{"formula": "amorphous In-Ga-Zn oxide (In:Ga:Zn = 1:4:1)", "case": "In atom (bonded to 5 O; 3.44 Å from the defect) at an O vacancy (charge +2; the missing O was bonded to 2 Ga and 1 Zn; nearest metals Ga at 2.0 Å, Ga at 2.3 Å, Ga at 2.6 Å, Zn at 2.7 Å and In at 3.4 Å)", "xc": "LAK on r2SCAN geometries", "remark": "such values missed their lab check, which had only other elements; a learned potential made the glass; includes a lasting rearrangement of the glass", "quadrupole coupling C_Q of ¹¹⁵In [MHz]": 206}
{"formula": "cluster of 3 Mn atoms on Ti(0001)", "case": "most stable configuration found, no reaction with the surface", "xc": "GGA-PBEsol", "remark": "the same calculation in r2SCAN+rVV10 missed its lab check; includes a change of the slab's own moment; rests on an intact structure that is metastable against reacting with the surface; the program warned about an electronic state; the slab's magnetism may be an artefact; its magnetic state differs between methods", "binding energy per atom against isolated adatoms (positive if bound) [eV]": 0.27, "energy to detach one atom as an isolated adatom [eV]": 0.60}
{"formula": "Al3Ni2", "sg": "P-3m1", "case": "migration of the sulfur interstitial, in its stable configuration S displaces Ni and occupies its site, in the direction of fastest diffusion, which lies in the (001) plane", "xc": "PBEsol + harmonic transition-state theory on rescaled r2SCAN geometries and vibrations", "remark": "not checked against measurements; the lowest interstitial has a host atom off its site, which may take a high barrier to reach; in the undisturbed crystal it would dissolve less, bind to vacancies more strongly and perhaps move faster; one saddle of the network is mostly a move of host atoms, with an assumed prefactor; reaching this path from the most stable site may cost more", "log10 of the diffusivity in m²/s (100 °C)": -15.7, "log10 of the diffusivity in m²/s (400 °C)": -11.6, "log10 of the diffusivity in m²/s (800 °C)": -9.8, "activation energy of diffusion (Arrhenius slope at 400 °C) [eV]": 0.67, "log10 of the diffusion prefactor D0 in m²/s (400 °C)": -6.6}
{"formula": "V_O–F complex near the o-Hf0.5Zr0.5O2(100)/a-SiO2 interface", "case": "depth in a-SiO2 = 1.9 Å, relative to interface 1", "xc": "HSE", "remark": "one site in one model", "net spin moment (charge state 0) [μB]": 1, "length of the F atom's shortest bond, to Si (charge state 0) [Å]": 1.614, "intrinsic atomic orbital (IAO) charge of the F atom (charge state 0) [e]": -0.50, "largest Hirshfeld spin of one atom, on Si (charge state 0) [μB]": 0.60}
{"formula": "beta-gallium oxide", "sg": "C2/m", "case": "lithium–vacancy complex (Li_Ga–v_O), charge -2, on the O site with 3 Ga at 1.84 to 1.94 Å and the Ga site with 6 O at 1.94 to 2.07 Å, atom: O with 2 Ga at 1.79 to 1.87 Å and 1 Li at 1.96 Å, 2.0 Å from the defect", "xc": "r2SCAN ΔSCF", "remark": "such values missed their lab check", "core-level O 1s binding-energy shift (relative to the same site in the perfect crystal) [eV]": -1.53, "core-level O 1s binding-energy shift (relative to the mean over O's sites in the perfect crystal) [eV]": -1.76, "initial-state part of the O 1s shift (relative to the same site in the perfect crystal) [eV]": -1.57, "final-state (screening) part of the O 1s shift (relative to the same site in the perfect crystal) [eV]": 0.04}
{"formula": "interstitial H near the interface of HfO2/SiO2 on Si0.75Ge0.25(001) strained to Si", "case": "0.1 Å into the Si0.75Ge0.25 from interface 1, the upper (001) face of Si0.75Ge0.25 against SiO2, bonded to 1 Ge + 1 Si at charge +1, bonded to 1 Si at charge -1", "xc": "TASK", "remark": "one site in one model; the same calculation in HSE06 missed its lab check", "transition level above valence band of Si0.75Ge0.25 (+1/0) [eV]": 0.34, "transition level above valence band of Si0.75Ge0.25 (0/-1) [eV]": 0.41}
{"formula": "clean surface of Al2O3 in the amorphous phase", "case": "C atom (in C4H12NSi; bonded to 3 H and N; one of 2 alike) of reacted SiMe3(NMe2) (split into C4H12NSi (on Al and O) and CH3 (on Al)), surface concentration Γ = 0.90 nm⁻²", "xc": "HSE06 ΔSCF on r2SCAN+rVV10 geometries", "remark": "not checked against measurements; one small patch, and a learned potential made the glass; other products may be lower", "core-level C 1s binding-energy shift (relative to C bonded to 3 H and N in gaseous SiMe3(NMe2)) [eV]": 0.59}
{"formula": "dimerized Si(100) (2×1) fully covered by NH2/H pairs, one per dimer, with the NH2 groups in line along one side of the row", "case": "surface Si atom (bonded to N and 2 Si, and to F of the adsorbate; 1.7 Å below the adsorbate-free surface's top heavy atom) beside reacted SF6 (split into F4S (with no bond to the surface) and 2 × F (on Si)), surface concentration Γ = 0.85 nm⁻²", "xc": "r2SCAN+rVV10", "remark": "other products may be lower", "bond length Si-N [Å]": 1.73, "bond length Si-Si [Å]": 2.33, "bond length Si-F (to the adsorbate) [Å]": 1.62}
{"formula": "In2O3 in the amorphous phase", "case": "O atom (bonded to 4 In; 3.40 Å from the defect) at an O vacancy (charge +2; the missing O was bonded to 4 In; nearest metals In at 2.4 Å, In at 2.4 Å, In at 2.4 Å, In at 2.5 Å and In at 3.1 Å)", "xc": "LAK on r2SCAN geometries", "remark": "such values missed their lab check; a learned potential made the glass", "quadrupole coupling C_Q of ¹⁷O [MHz]": -1.32}
{"formula": "bilayer of PtSSe (Se-Pt-S from the bottom) on H-MoTe2 in AbA BaC stacking", "case": "site order bottom to top, uppercase = anion, coherently strained layers", "xc": "r2SCAN+rVV10", "remark": "not checked against measurements", "valence band maximum relative to the vacuum above (at K) [eV]": -5.970, "share of the valence band maximum on layer 1 from the bottom [%]": 99, "share of the valence band maximum on layer 2 from the bottom [%]": 1, "conduction band minimum relative to the vacuum above (at 0.73 of the way from Γ to K) [eV]": -4.972, "share of the conduction band minimum on layer 1 from the bottom [%]": 10, "share of the conduction band minimum on layer 2 from the bottom [%]": 90}
{"formula": "a-In–Ga–Zn–O with cation ratio In:Ga:Zn = 3:1:1", "case": "O atom (bonded to 1 In and 2 Ga; 2.55 Å from the defect) at interstitial H (charge -1; as H on metal; nearest metals In at 1.9 Å, In at 1.9 Å, Ga at 3.2 Å, Ga at 3.3 Å and Ga at 3.3 Å)", "xc": "LAK on r2SCAN geometries", "remark": "such values missed their lab check; a learned potential made the glass; usually not the lowest form at this charge", "quadrupole coupling C_Q of ¹⁷O [MHz]": 3.56}
{"formula": "(110) surface of molybdenum with a 2×1 superstructure of oxygen in threefold hollows at half-monolayer coverage", "case": "O atom (in C12H10Co2O6; bonded to C, and to 2 Mo of the surface) of reacted dicobalt hexacarbonyl tert-butylacetylene (rearranged), surface concentration Γ = 0.55 nm⁻²", "xc": "PBEsol ΔSCF on r2SCAN+rVV10 geometries", "remark": "not checked against measurements; other products may be lower", "core-level O 1s binding-energy shift (relative to O bonded to C in gaseous CCTBA, after adding the adsorbate-free surface's work function) [eV]": -2.66}